DFT results

Task: estimate the r2SCAN result for Au3Ag2 (C2/m) (+2.4% biaxial strain in the (001) plane).
Answer: longest distance from Ag to its first shell of neighbours 2.981 Å and strain normal to the (001) plane -3.379 %